Computed values

We ran r2SCAN+rVV10 on a free-standing (111) slab of nonpolar orthorhombic (Pbcn) Hf0.5Zr0.5O2 with 5 cation layers (Miller indices w.r.t. a = 4.9, b = 5.7, c = 5.2 Å, alternating Hf/Zr planes, free in-plane lattice, areas normalized to the unrelaxed cut, clean) (remark: not checked against measurements) and found that its energy of the crystal that it was cut from relative to the bulk monoclinic (P21/c) phase is 131.9 meV per cation.
We ran r2SCAN on HSE06 geometries on Li on Ga's site in beta-Ga2O3 [C2/m] (charge +1, spin 3/2, on the Ga site with 4 O at a mean 1.84 Å, about Cs symmetry, nucleus: O with 3 Ga at 1.85 to 2.01 Å, 4.91 Å from the atom with the most spin, mean of 2 alike) (remark: the ground state is unsure; in a test radical the isotropic part was over 25% off the all-electron value) and found that its isotropic ¹⁷O hyperfine coupling a is -14.3 MHz and its axial ¹⁷O hyperfine coupling b (A∥ = a + 2b) is -9.98 MHz.
When a Ga atom (bonded to 4 O; 3.84 Å from the defect) at an O vacancy holding two H (charge 0; as two H on metals; the missing O was bonded to 2 Ga and 1 Zn; nearest metals Ga at 1.8 Å, Ga at 2.1 Å, Zn at 2.1 Å, Ga at 3.5 Å and Zn at 3.7 Å) in non-crystalline Ga-Zn oxide of metal composition Ga:Zn = 1:1 is calculated with r2SCAN meta-GGA (remark: such values missed their lab check; a learned potential made the glass), the quadrupole coupling C_Q of ⁷¹Ga is -24.1 MHz and the field-gradient asymmetry η is 0.37.
When In-site Mg in the core of the 30° In-core Shockley partial in indium phosphide [F-43m] (Burgers vector 1/6⟨112⟩, line along ⟨110⟩, glide plane (111), core structure: glide set, with its core atoms paired along the line, one defect per 16.7 Å of line) is calculated with r2SCAN meta-GGA (remark: this method missed its lab check in Si; includes the potential of a charged line, which depends on the cell), the binding energy to the dislocation (positive if they attract, Fermi level 0.56 eV above the valence band) is 0.65 eV and the binding energy to the dislocation (positive if they attract, Fermi level 1.01 eV above the valence band) is 0.03 eV.
We ran PBEsol on HSE06 geometries on Lu on Hf's site next to Lu on Hf's site in monoclinic HfO2 [P21/c] (charge -1, spin 1/2, about C1 symmetry) (remark: this charge is never the stable one) and found that its net spin on all the Hf atoms is -0.03 electrons, its net spin on all the Lu atoms is 0.02 electrons and its net spin on all the O atoms is 1.01 electrons.
We ran r2SCAN meta-GGA on interstitial boron at the metastable variant of the coincidence interface of θ-phase CuAl2(001) with Al termination and TaN(0001) with the WC structure and Ta termination (1 solute per 1.08 nm², 3:15 surface unit cell match, twist angle 15°, TaN strain 0.1% and -3.7%) (remark: this method missed its lab check; an idealized interface, with no sites tried inside the TaN; the clean interface may be only metastable; the fracture surfaces are metastable; the host has moments that may be an artifact; the conductor would break within itself first) and found that its Rice-Wang change in the work of separation per solute atom (negative if embrittling) (solute on the CuAl2 fracture surface) is 0.62 eV and its change in the work of separation per area (solute on the CuAl2 fracture surface) is 0.09 J/m².
We ran r2SCAN meta-GGA on an O atom (bonded to 1 In and 2 Ga at 1.83 to 2.14 Å) in non-crystalline In-Ga oxide of metal composition In:Ga = 1:2 (defect-free quenched configuration #3) (remark: such values missed their lab check; a learned potential made the glass) and found that its quadrupole coupling C_Q of ¹⁷O is 4.89 MHz and its field-gradient asymmetry η is 0.14.
When the ligand transfer F* + Sn(acac)2 → acac* + SnF(acac), which hands acac to a top Ca atom (originally bonded to 7 F) on CaF2(111) (lateral cell area of 1.52 nm²) is calculated with transition-state theory on rev-vdW-DF2//r2SCAN+rVV10 (remark: r2SCAN+rVV10 missed its lab check on barriers; a higher saddle may lie on the way; a lower path may exist; the products lie above the transition state), the log10 of the rate constant of crossing the barrier in s⁻¹ (from the adsorbed state, 150 °C) is 3.5, the log10 of the rate constant of crossing the barrier in s⁻¹ (from the adsorbed state, 250 °C) is 5.2 and the log10 of the rate constant of crossing the barrier in s⁻¹ (from the adsorbed state, 350 °C) is 6.4.
When WF6 adsorbed on fluorinated α-Al2O3(1-102), with 8.2 terminal F and 8.2 bridging F per nm² (coverage 0.82 per nm², intact) is calculated with RPBE-D3//r2SCAN+rVV10 (remark: not checked against measurements; the surface is metastable, as it has a lower form; a bond of the surface opens), the adsorption energy (negative if bound) is -0.64 eV.
When substitutional Tc on the Zr site (Tc(Zr)) in m-zirconia (charge +2, spin 1/2, about C1 symmetry, nucleus: O with 1 Tc at 1.86 Å and 2 Zr at 2.26 to 2.29 Å, 1.86 Å from the atom with the most spin) is calculated with r2SCAN on HSE06 geometries, the quadrupole coupling eQVzz/h of ¹⁷O is -4.75 MHz and the net spin on the atom (in its Voronoi cell) is 0.054 electrons.
We ran DD-PBE0 on HSE06 geometries on substitutional Ca on the Al site complexed with substitutional Mg on the Al site (Ca(Al)–Mg(Al)) in aluminum nitride (charge 0, spin 1, about Cs symmetry, nucleus: Ca with 4 N at 2.18 to 2.25 Å, part of the defect, 2.22 Å from the atom with the most spin) (remark: the ground state is unsure) and found that its quadrupole coupling eQVzz/h of ⁴³Ca is 3.85 MHz and its net spin on the atom (in its Voronoi cell) is 0.095 electrons.
When a hydroxyl's O at interstitial H (charge +1) in amorphous Ga-Zn oxide (Ga:Zn = 2:1) is calculated with r2SCAN with a full core hole (remark: such values missed their lab check; a learned potential made the glass; some sites include a lasting rearrangement of the glass), the centroid of the O K-edge absorption (over 528 to 548 eV, with 1 eV broadening, calibrated to ZnO's measured peak, mean over the 10 sites where it's bonded to 1 Ga and 1 Zn) is 539.72 eV, the centroid of the O K-edge absorption (over 528 to 548 eV, with 1 eV broadening, calibrated to ZnO's measured peak, mean over the 8 sites where it's bonded to 1 Ga and 2 Zn) is 539.44 eV, the shift of the onset of the O K-edge absorption (relative to the same atom without the defect, mean over 32 sites) is 1.67 eV, the shift of the onset of the O K-edge absorption (relative to the same atom without the defect, lowest of 32 sites) is 0.80 eV, the shift of the onset of the O K-edge absorption (relative to the same atom without the defect, highest of 32 sites) is 2.47 eV and the scatter (1σ) of the shift of the onset of the O K-edge absorption (over 32 sites) is 0.44 eV.
We ran HSE06 ΔSCF on r2SCAN+rVV10 geometries on a C atom (in a molecule with no bond to the surface; bonded to 3 C and Ir) of intact adsorbed (1,5-cyclooctadiene)(ethylcyclopentadienyl)iridium on silanol-terminated SiO2 (α-cristobalite, (101) face) with 4.9 single ≡Si–OH sites per nm² (surface coverage 0.61 nm⁻²) (remark: its lab check passed, but had no case like this) and found that its core-level C 1s binding energy (from the vacuum level of the adsorbate-free surface, calibrated to one measured line) is 290.50 eV.
When Ru(dmpd)2 adsorbed on Ru(10-15) precovered with 1.2 dmpd per nm² (1.69 nm² cell, dmpd: 2,4-dimethylpentadienyl) is calculated with optB88-vdW//rev-vdW-DF2 (remark: the same calculation in rev-vdW-DF2 missed its lab check on clean surfaces; an adsorbed state may be short-lived), the adsorption energy (negative if bound) is -3.16 eV and the change in adsorption energy from the clean surface (positive if weaker) is 1.26 eV.
We ran r2SCAN meta-GGA on H interstitial in an amorphous In-Si mixed oxide (In:Si = 14:1 by moles of metal) (mean over samples, E_F = E_c, versus ½H2) (remark: a learned potential made the glass; not checked against measurements) and found that its formation energy at the most stable site (charge +1) is -1.64 eV and its formation energy at the most stable site (charge -1, counting only the hydride at -1) is 1.30 eV.
We ran rev-vdW-DF2 on the bond scission of adsorbed CH3C(O)2CHC(CH3)O that gives CH3C(O)2CHC(CH2)O* and H* on iridium (100) and found that its C-H distance in the transition state (breaking bond) is 1.33 Å, its magnitude of the transition state's imaginary frequency (rigid slab) is 439 cm-1, its net Bader charge on the adsorbate in the transition state is -1.18 e and its zero-point correction to the forward barrier is -0.13 eV.
We ran HSE06 hybrid DFT on substitutional Mg on the Ga site complexed with a missing P atom (Mg(Ga)–V(P)) in gallium phosphide (charge +1, spin 1/2, about C3v symmetry, nucleus: P with 4 Ga at 2.32 to 2.39 Å, 2.32 Å from the atom with the most spin, mean of 3 alike) (remark: this charge is never the stable one; the isotropic part lacks core polarization) and found that its principal ³¹P hyperfine value (smallest in size) is -2.73 MHz, its principal ³¹P hyperfine value (middle in size) is -4.33 MHz and its principal ³¹P hyperfine value (largest in size) is 14.1 MHz.
When interstitial H in amorphous Sn-Zn oxide (Sn:Zn = 2:1) (mean over sites) is calculated with HSE06 hybrid DFT (remark: a learned potential made the glass; not checked against measurements; the RPA puts such levels lower in energy), the transition level below conduction band (+1/-1, counting only the hydride at -1) is -1.22 eV.
When hydrogen transfer from CH3CCHCCH* to the Sc/Si-terminated ScSi(010) surface (c < a < b axis convention) to give CH2CCHCCH* and H* is calculated with harmonic transition-state theory on RPBE//rev-vdW-DF2, the log10 of the forward rate constant in s⁻¹ (200 °C) is 3.5, the log10 of the forward rate constant in s⁻¹ (300 °C) is 5.1, the log10 of the forward rate constant in s⁻¹ (400 °C) is 6.2 and the log10 of the backward rate constant in s⁻¹ (300 °C, per site at unit coverages) is 6.6.
When the reaction Al* + 3 F* + 3 Htfac(g) → Al(tfac)3(g) + 3 HF(g) (tfac = trifluoroacetylacetonate) at the added Al atom (originally bonded to 5 F) on α-AlF3(01-12) with one added AlF3 unit (1.92 nm² cell) is calculated with RPBE//r2SCAN+rVV10 (remark: r2SCAN+rVV10 missed its lab check on which materials etch), the overall reaction energy per atom removed is 1.57 eV.
When near-interface V_O, amorphous HfO2 on 1L MoS2 (at a depth of 6.1 Å in amorphous HfO2 from interface 2, 3-fold coordinated by Hf) is calculated with r2SCAN+rVV10 (remark: one site in one model; one charge is only metastable; not converged with the cell's size; a lower structure may be missing; the same calculation in HSE06 missed its lab check), the transition level above valence band of monolayer MoS2 (+2/+1) is 3.27 eV.
When V–O bond cleavage in VO(OH)2-OVO(OH)2 (a cluster model of V2O5) by HF2⁻ in aqueous solution (with 3 extra explicit water molecules and 1 M etchant, route where the new group first attaches to the metal) is calculated with PBE0-D3(BJ)/SMD//B3LYP-D4 (remark: this method missed its lab check; the metal has fewer neighbors than in many solids, so may react far more easily than its film; the metal may hold too few waters; ωB97M-V's barriers on metals are below measured ones; forms with a further bridge, which can be much lower, were left out), the Gibbs energy barrier at 25 °C (largest rise from the reactants or any minimum reached first) is 39.0 kJ/mol and the log10 of the Eyring rate per bond in s⁻¹ (25 °C, 1 mol/L of etchant) is 6.0.
We ran RPBE on Mo diffusion along the Σ11 (113)[1-10] symmetric tilt grain boundary in fcc Rh (remark: the same calculation in r2SCAN missed its lab check) and found that its segregation energy from its most stable site in bulk Rh (negative if bound) is -0.01 eV.
We ran HSE06 on r2SCAN geometries on an In atom (neighbours O at 2.05, 2.20 and 2.20 Å; nearest metal Zn at 2.90 Å; 2.78 Å from the defect) with the most spin in its sphere at an O vacancy holding one H (charge 0; as H on metal; the missing O was bonded to 3 In and 1 Ga; nearest metals Ga at 1.8 Å, In at 2.3 Å, In at 2.5 Å, In at 2.8 Å and In at 3.5 Å) in amorphous 10:1:1 indium-gallium-zinc oxide (remark: a learned potential made the glass; it may ionize in a larger cell; this form is never the stable one in HSE06) and found that its net s spin on the atom (in its PAW sphere) is 0.242 electrons, its net p spin on the atom (in its PAW sphere) is 0.088 electrons and its net d spin on the atom (in its PAW sphere) is 0.003 electrons.